First-principles data

Compound, Space group, Functional, Energy of formation [eV/atom]
InGa6P3NSb3, Cm, PET-OMat-S (machine-learned potential), -0.13